DFT results

Compound, Symmetry, System, Functional, Remark, Result
LAH, "P-43m, No. 215", "(110)-plane biaxial strain: +1.5%, cell clamped out of plane", DFT (PBE), -, energy difference ΔE with respect to the unstrained lattice 0.790 meV/atom; direction-averaged in-plane stress σ_ip (positive for tension) 0.722 GPa
CeB3C3, "R3m, No. 160", +3% (0001) biaxial strain, CHGNet 0.3.0 (machine-learned potential), doubtful: it relaxed to a cell whose proportions differ from the given one's by over 8%, energy difference ΔE with respect to the unstrained lattice 2.883 meV/atom; direction-averaged in-plane stress σ_ip (positive for tension) 1.461 GPa
cadmium metastannate, "C2/m, No. 12", -2% (010) biaxial strain, MACE-MPA-0 (machine-learned potential), -, energy difference ΔE with respect to the unstrained lattice 7.103 meV/atom; direction-averaged in-plane stress σ_ip (positive for tension) -3.948 GPa
ZnTiCO, "R3m, No. 160", +1.5% (10-10) biaxial strain, DFT (PBE), -, energy difference ΔE with respect to the unstrained lattice 1.897 meV/atom; direction-averaged in-plane stress σ_ip (positive for tension) 1.640 GPa
zirconium monosilicide, "P6_3/mmc, No. 194", "(0001)-plane biaxial strain: +1.6%, cell clamped out of plane", PET-OMat-S (machine-learned potential), -, energy difference ΔE with respect to the unstrained lattice 6.976 meV/atom; direction-averaged in-plane stress σ_ip (positive for tension) 3.276 GPa
ordered Hg0.5Zn0.5Te, "P-4m2, No. 115", under uniaxial strain of -0.75% in the [110] direction, Stillinger-Weber (force field), -, "energy difference ΔE with respect to the unstrained lattice 0.194 meV/atom; uniaxial stress (+ tensile, − compressive) -0.266 GPa"
Co-Ag compound Co4Ag, "C2, No. 5", [100]–[010] shear strain: +2.25%, PET-OMat-S (machine-learned potential), -, energy difference ΔE with respect to the unstrained lattice 1.136 meV/atom; shear component of the stress tensor 1.300 GPa
Li-Ag compound LiAg3, "I4/mmm, No. 139", "(001)-plane biaxial strain: +1.5%, cell clamped out of plane", SevenNet-0 (machine-learned potential), -, energy difference ΔE with respect to the unstrained lattice 3.047 meV/atom; direction-averaged in-plane stress σ_ip (positive for tension) 1.797 GPa
Ba3Si6N2O12, "P-3, No. 147", under uniaxial strain of -2% in the [1-100] direction, PET-MAD-S 1.6 (machine-learned potential), -, "energy difference ΔE with respect to the unstrained lattice 2.250 meV/atom; uniaxial stress (+ tensile, − compressive) -2.592 GPa"
Ruddlesden-Popper barium orthoplumbate, "I4/mmm, No. 139", [001]–[110] shear strain: +5.4%, DFT (PBE), -, energy difference ΔE with respect to the unstrained lattice 6.371 meV/atom; shear component of the stress tensor 2.065 GPa
NiSb2Te4, -, "free-standing 2D crystal, +2% equibiaxial in-plane strain", PET-OMat-S (machine-learned potential), -, energy difference ΔE with respect to the unstrained lattice 5.289 meV/atom; mean normal membrane stress (tension positive) 1.920 N/m
strontium stannate, "P4/mbm, No. 127", "(001)-plane biaxial strain: +1.6%, cell clamped out of plane", DFT (PBE), -, energy difference ΔE with respect to the unstrained lattice 6.077 meV/atom; direction-averaged in-plane stress σ_ip (positive for tension) 4.527 GPa
ordered Sn1.5Ge1.5N4, "R3, No. 146", -2.4% (0001) biaxial strain, PET-OMat-S (machine-learned potential), -, energy difference ΔE with respect to the unstrained lattice 11.55 meV/atom; direction-averaged in-plane stress σ_ip (positive for tension) -5.763 GPa
lithium indium oxide, "I4_1/amd, No. 141", +1.2% (001) biaxial strain, DFT (PBE), -, energy difference ΔE with respect to the unstrained lattice 1.750 meV/atom; direction-averaged in-plane stress σ_ip (positive for tension) 2.114 GPa
lanthanum yttrium scandium oxide (LaYSc2O6), "I-42m, No. 121", "(110)-plane biaxial strain: +1.5%, cell clamped out of plane", MACE-MPA-0 (machine-learned potential), -, energy difference ΔE with respect to the unstrained lattice 7.605 meV/atom; direction-averaged in-plane stress σ_ip (positive for tension) 6.005 GPa
monoclinic barium bismuthate, "C2/m, No. 12", under uniaxial strain of +0.5% in the [010] direction, PET-OMAD-S (machine-learned potential), -, "energy difference ΔE with respect to the unstrained lattice 0.154 meV/atom; uniaxial stress (+ tensile, − compressive) 0.615 GPa"